{"compound": "near-interface V_O, amorphous HfO2 on 1L MoS2", "system": "1.1 Å into the amorphous HfO2 from interface 1, total charge +2, reaction: H in the O vacancy + H on a nearby anion → the vacancy + H2", "method": "r2SCAN+rVV10 + harmonic transition-state theory", "remark": "one path at one site in one model; may include a change elsewhere in the stack; the reactants have a lower arrangement; only H's modes are counted; no tunnelling; not checked against measurements", "kinetic isotope effect on the forward rate, hydrogen over deuterium (at 125 °C)": 3.2, "kinetic isotope effect on the forward rate, hydrogen over deuterium (at 400 °C)": 2.2}
{"compound": "a Ga dangling bond (backed by three N) near the interface of Al2O3 on Al0.25Ga0.75N(0001)", "system": "0.9 Å into the Al0.25Ga0.75N from interface 1, the Ga face, (0001), of Al0.25Ga0.75N against Al2O3, total charge 0, reaction: Ga-H + HF → Ga-F + H2", "method": "r2SCAN + harmonic transition-state theory", "remark": "one path at one site in one model; an end point may not be fully relaxed; only H's modes are counted, with one too many at the saddle; no tunnelling; not checked against measurements", "kinetic isotope effect on the forward rate, hydrogen over deuterium (at 125 °C)": 1.4, "kinetic isotope effect on the forward rate, hydrogen over deuterium (at 400 °C)": 1.1}
{"compound": "near-interface Ga dangling bond with three As back-bonds at HfO2/GaAs(110)", "system": "1.0 Å into the GaAs from interface 2, the lower (110) face of GaAs against HfO2, total charge +1, reaction: Ga-H + H in a bond of the channel → bare Ga + H2", "method": "r2SCAN + harmonic transition-state theory", "remark": "one path at one site in one model; the bonds that change differ from those named; only H's modes are counted; no tunnelling; not checked against measurements", "kinetic isotope effect on the forward rate, hydrogen over deuterium (at 125 °C)": 3.1, "kinetic isotope effect on the forward rate, hydrogen over deuterium (at 400 °C)": 2.1, "kinetic isotope effect on the reverse rate, hydrogen over deuterium (at 125 °C)": 4.0, "kinetic isotope effect on the reverse rate, hydrogen over deuterium (at 400 °C)": 2.7}
{"compound": "Si_3≡C• defect near the interface of SiO2 on the polar faces of 4H-SiC", "system": "0.8 Å into the 4H-SiC from interface 2, the C face, (000-1), of 4H-SiC against SiO2, total charge 0, reaction: C-H → bare C + H on a nearby anion", "method": "r2SCAN + harmonic transition-state theory", "remark": "one path at one site in one model; only H's modes are counted; no tunnelling; the same calculation in HSE06 missed its lab check", "kinetic isotope effect on the forward rate, hydrogen over deuterium (at 125 °C)": 3.2, "kinetic isotope effect on the forward rate, hydrogen over deuterium (at 400 °C)": 2.1}
{"compound": "a Ga dangling bond (backed by two As and one O) near the interface of Al2O3 on cation-terminated In0.5Ga0.5As(001)", "system": "0.5 Å into the In0.5Ga0.5As from interface 1, the upper cation-terminated (001) face of In0.5Ga0.5As against Al2O3, total charge 0, reaction: Ga• + H2 → Ga-H + H", "method": "r2SCAN + harmonic transition-state theory", "remark": "one path at one site in one model; the released atom ends up bonded, not free; only H's modes are counted; no tunnelling; not checked against measurements", "kinetic isotope effect on the forward rate, hydrogen over deuterium (at 125 °C)": 3.9, "kinetic isotope effect on the forward rate, hydrogen over deuterium (at 400 °C)": 2.7}
{"compound": "a Si dangling bond (backed by one Ge, one O and one Si) near the interface of HfO2/SiO2 on Si0.75Ge0.25(001) strained to Si", "system": "0.6 Å into the Si0.75Ge0.25 from interface 1, the upper (001) face of Si0.75Ge0.25 against SiO2, total charge -1, reaction: Si-H → H in one of that atom's back bonds", "method": "r2SCAN + harmonic transition-state theory", "remark": "one path at one site in one model; a carrier stays in the bands, so the reacting atoms have another charge; only H's modes are counted, with one too many at the saddle; no tunnelling; the same calculation in HSE06 missed its lab check", "kinetic isotope effect on the forward rate, hydrogen over deuterium (at 125 °C)": 1.3, "kinetic isotope effect on the forward rate, hydrogen over deuterium (at 400 °C)": 1.2}
{"compound": "near-interface oxygen vacancy in a-HfO2/a-InGa3Zn2O8", "system": "0.7 Å into the amorphous InGa3Zn2O8 from interface 1, total charge +1, reaction: H in the O vacancy → the vacancy + H on a nearby anion", "method": "r2SCAN + harmonic transition-state theory", "remark": "one path at one site in one model; only H's modes are counted; no tunnelling; not checked against measurements", "kinetic isotope effect on the forward rate, hydrogen over deuterium (at 125 °C)": 2.2, "kinetic isotope effect on the forward rate, hydrogen over deuterium (at 400 °C)": 1.7, "kinetic isotope effect on the reverse rate, hydrogen over deuterium (at 125 °C)": 5.2, "kinetic isotope effect on the reverse rate, hydrogen over deuterium (at 400 °C)": 2.8}
{"compound": "non-defect O atom near the interface of a-In3GaZn2O8 with an a-Al2O3 overlayer", "system": "2.3 Å into the amorphous In3GaZn2O8 from interface 1, total charge +1, reaction: O-H → H on another O, sought towards the channel's middle", "method": "r2SCAN + harmonic transition-state theory", "remark": "one path at one site in one model; the reactants have a lower arrangement; only H's modes are counted, with one too many at the saddle; no tunnelling; not checked against measurements", "kinetic isotope effect on the forward rate, hydrogen over deuterium (at 125 °C)": 1.5, "kinetic isotope effect on the forward rate, hydrogen over deuterium (at 400 °C)": 1.3}
{"compound": "a regular Si-O bond near the interface of SiO2 on Si(001)", "system": "0.7 Å into the amorphous SiO2 from interface 1, total charge 0, reaction: among the atoms of Si-O + H2O, a step that breaks O-H and forms Si-O and O-H", "method": "r2SCAN + harmonic transition-state theory", "remark": "one path at one site in one model; a more direct path may be much lower; the reactants have a lower arrangement; only H's modes are counted; no tunnelling; not checked against measurements", "kinetic isotope effect on the forward rate, hydrogen over deuterium (at 125 °C)": 3.5, "kinetic isotope effect on the forward rate, hydrogen over deuterium (at 400 °C)": 2.3}
{"compound": "silicon dangling bond back-bonded to three carbon atoms near the interface of Al2O3 with the (0001) face of 4H-SiC", "system": "0.8 Å into the 4H-SiC from interface 1, the Si face, (0001), of 4H-SiC against Al2O3, total charge 0, reaction: Si• + H2 → Si-H + H", "method": "r2SCAN + harmonic transition-state theory", "remark": "one path at one site in one model; only H's modes are counted; no tunnelling; the same calculation in HSE06 missed its lab check", "kinetic isotope effect on the forward rate, hydrogen over deuterium (at 125 °C)": 4.4, "kinetic isotope effect on the forward rate, hydrogen over deuterium (at 400 °C)": 2.8}
{"compound": "germanium dangling bond with two Si back-bonds and one Ge back-bond near the SiO2/Si0.5Ge0.5(001) interface, Si0.5Ge0.5 relaxed", "system": "0.9 Å into the Si0.5Ge0.5 from interface 1, total charge 0, reaction: Ge• + H2O → Ge-OH + H", "method": "r2SCAN + harmonic transition-state theory", "remark": "one path at one site in one model; the released atom ends up bonded, not free; only H's modes are counted; no tunnelling; not checked against measurements", "kinetic isotope effect on the forward rate, hydrogen over deuterium (at 125 °C)": 6.8, "kinetic isotope effect on the forward rate, hydrogen over deuterium (at 400 °C)": 3.2}
{"compound": "an O vacancy near the interface of amorphous Al2O3 on SnO(001)", "system": "1.1 Å into the amorphous Al2O3 from interface 1, total charge +1, reaction: H in the O vacancy → the vacancy + H on a nearby anion", "method": "r2SCAN+rVV10 + harmonic transition-state theory", "remark": "one path at one site in one model; only H's modes are counted; no tunnelling; not checked against measurements", "kinetic isotope effect on the forward rate, hydrogen over deuterium (at 125 °C)": 1.9, "kinetic isotope effect on the forward rate, hydrogen over deuterium (at 400 °C)": 1.6, "kinetic isotope effect on the reverse rate, hydrogen over deuterium (at 125 °C)": 4.2, "kinetic isotope effect on the reverse rate, hydrogen over deuterium (at 400 °C)": 2.5}